DFT results

* monoclinic hafnium(IV) oxide (P2₁/c, No. 14), Y atom occupying a Hf lattice site complexed with a Si atom occupying a Hf lattice site: PBE0 (remark: the host may rearrange around Y_Hf(+1)) pair binding energy (positive = bound) for (Si_Hf–Y_Hf)•• from Si_Hf• + Y_Hf• 0.56 eV